Computed values

Au, (110) slab, ca. 9 Å thick | DFT-LDA | electron work function: 5.40 eV
Sn$_2$PbGe$_3$Se$_6$, freestanding sheet | rSCAN (remark: doubtful: it includes the strain energy of another functional's geometry) | E$_{mix}$ (reference: SnGeSe$_2$ and PbGeSe$_2$ sheets of the same type): -0.769 meV atom⁻¹
Al3P2As (space group C222) | DFT (PBEsol) | shear modulus (VRH average): 43.34 GPa | VRH-averaged elastic modulus E: 110.5 GPa
B2 RuAl, Vac$_{\mathrm{Al}}$ (q = 0) defect, in the ruthenium-rich limit, using a cell of 32 atoms | r2SCAN meta-GGA | E$_{form}$: 3.28 eV
trigonal NbSSe (space group P-3m1), freestanding sheet, 1 monolayer | PET-MAD-S 1.6 (machine-learned potential) (remark: doubtful: it includes the strain energy of another functional's geometry) | heat of formation: -1.07 eV per atom
AuSn2 (space group Pbca) | r2SCAN meta-GGA | DOS within ~0.4 eV of E$_F$: 0.354 states/eV per atom
K2Ba3SrCa2 (space group R3m) | DFT (PBE) | density: 2.335 g/cm³ | average nearest-neighbor distance ⟨d$_{NN}$⟩: 4.201 Å | unit-cell parameter a: 6.917 Å | lattice parameter c: 33.88 Å | average nearest-neighbor distance around Sr (CN = 8): 4.219 Å | average nearest-neighbor distance around Ca (CN = 8): 4.236 Å
orthorhombic GeSi$_3$ (space group Cmcm), (110) surface plane, H-capped slab of thickness 19.0 Å | DFT (PBEsol) | calculated direct gap E$_g$,dir: 0.715 eV
tetragonal TiBrCl (space group P4/nmm), (100) surface plane, 6.9 Å thick film | DFT (PBE) | magnetic moment: 0.67 μB/atom
trigonal AlGa$_2$F$_9$ (space group P-3m1) | DFT (PBEsol) | density: 3.621 g/cm³ | average nearest-neighbor distance ⟨d$_{NN}$⟩: 1.841 Å | unit-cell parameter a: 5.262 Å | lattice parameter c: 6.453 Å | average nearest-neighbor distance around Al (CN = 6): 1.810 Å | average nearest-neighbor distance around Ga (CN = 6): 1.887 Å
HfTiO4 (space group P21/m), (010) surface, 3.6 Å film | DFT (PBE) (remark: doubtful: the cells may differ in a second way, such as a distortion that only some of them made, so their differences needn't come from the stated change) | ionization energy: 7.81 eV
triclinic Ga$_2$Al$_4$P$_2$Sb$_3$As (space group P1) | DFT (PBEsol) (remark: doubtful) | electron band mass: 0.36 m0
rhombohedral AlH$_3$ (space group R-3c), (11-20) surface plane, 9.0 Å thick film | PET-OMAD-S+D3(BJ) (machine-learned potential) | E$_{surf}$: 0.95 J m-2
orthorhombic Cd$_3$ZnS$_3$Se (space group Ima2), S$_{\mathrm{Se}}$ (q = 0) defect, 32-atom supercell, elemental reference states | DFT (PBEsol) | E$_{form}$: -0.23 eV
Mg3Zn2O5 (space group C2/m), Li substituting for Zn, 1 in 6 | DFT (PBEsol) | unit-cell parameter a: 9.906 Å | unit-cell edge length b: 2.976 Å | lattice parameter c: 7.304 Å | average bond length at the dopant site (6 nearest neighbors): 2.157 Å | relative variation of the volume per atom: -1.174 %
trigonal In$_3$AsSb$_2$ (space group P-3m1) | DFT (PBEsol) | calculated band gap E$_g$: 0.00 eV
Bi2Te3 (space group R-3m), sheet, 2 layers | vdW-DF-C09 | electron affinity (EA): 4.44 eV [observed: Bi2Te3 (R-3m): electron affinity 5.2 eV]
orthorhombic HfTa$_2$Si$_6$ (space group C222), (001) surface plane, 6.6 Å thick film | WC (remark: doubtful: it includes the strain energy of another functional's geometry) | E$_{surf}$: 2.63 J m-2
stishovite (SiO2) (space group P42/mnm), (100) surface, 4.2 Å film | SevenNet-l3i5 (machine-learned potential) | E$_{surf}$: 0.99 J m-2 [observed: SiO2 (phase not stated): mean surface energy 0.287 J/m² (surface free energy in vacuo)]
monoclinic InGa$_5$Al$_2$As$_8$ (space group Pm) | DFT (PBEsol) | directional harmonic mean hole mass ⟨1/m$_h$*⟩⁻¹: 0.115 m0 | excess enthalpy over a mechanical mixture of Pm Ga$_3$AlAs$_4$ and Pm In$_3$AlAs$_4$: 7.148 meV atom⁻¹
In4B2AsP5 (space group Cm) | DFT (PBEsol) | density: 4.842 g/cm³ | average nearest-neighbor distance ⟨d$_{NN}$⟩: 2.180 Å | unit-cell parameter a: 6.763 Å | unit-cell edge length b: 11.48 Å | lattice parameter c: 6.763 Å | lattice parameter β (conventional cell): 111.8 deg
Cd3SSeTe (space group Cm), (010) surface, 4.4 Å film | DFT (PBE) | E$_{surf}$: 0.19 J m-2
hexagonal Ni$_3$CuSn$_2$ (space group P-6m2) | SevenNet-0 (machine-learned potential) | mean atomic volume: 14.5 Å³/atom
YSc2N3 (space group Immm) | DFT (PBE) | shear modulus (VRH average): 136.5 GPa | VRH-averaged elastic modulus E: 327.4 GPa | Poisson's ratio (Voigt–Reuss–Hill average): 0.199 | polycrystalline P-wave velocity: 8.667 km s⁻¹ | speed of sound (shear waves, polycrystal): 5.312 km s⁻¹ | Debye temperature from elastic wave velocities: 749.5 K
tetragonal YSc$_4$N$_5$ (space group I4/mmm), (110) surface plane, 4.6 Å thick film | DFT (PBEsol) | average nearest-neighbor distance ⟨d$_{NN}$⟩: 2.131 Å | film thickness measured between the outermost atomic centers: 2.451 Å | smallest interatomic separation: 2.077 Å
tetragonal Ni$_2$SeTe (space group P4mm), freestanding sheet, 1 monolayer | PBE+D3(BJ) | DOS within ~0.2 eV of E$_F$: 1.395 states/eV per atom
monoclinic Pt$_3$S$_2$Se$_4$ (space group C2/m) | DFT-LDA | DOS within ~0.4 eV of E$_F$: 0.184 states/eV per atom
B20 NiSi (space group P2$_1$3), (001) surface plane, 6.8 Å thick film | DFT (PBE) | E$_{surf}$: 0.86 J m-2
hexagonal LuAl$_3$ (space group P6$_3$/mmc) | DFT (PBEsol) | mean atomic volume: 18.1 Å³/atom
BiSbSeTe$_2$, freestanding sheet | DFT (PBE) | unit-cell parameter a: 4.274 Å | unit-cell edge length b: 7.426 Å | distance between the outermost atomic planes: 7.201 Å
hexagonal ZrTiInC (space group P-6m2), Vac$_{\mathrm{In}}$ (q = 0) defect (next to 6 In and 6 Zr), 32-atom supercell, elemental reference states | PET-MAD-S 1.6 (machine-learned potential) | E$_{form}$: 2.53 eV
4H-SnS$_2$, freestanding sheet, 4 ML | PBE+D3(BJ) | cleavage energy E$_{cl}$: 0.33 J m-2